First-principles data

With r2SCAN+rVV10, we obtain for atomic O adsorbed on α-quartz SiO2(0001) with 9.7 F per nm² (adsorbate loading of 0.70 per nm²) (remark: a bond of the surface opens) a deformation energy of the surface of 3.86 eV, an interaction energy of the deformed adsorbate and surface of -4.88 eV, a nonlocal dispersion term of the adsorption energy of -0.08 eV, a zero-point energy change on adsorption of 0.10 eV and a highest harmonic wavenumber of the adsorbate of 973 cm-1.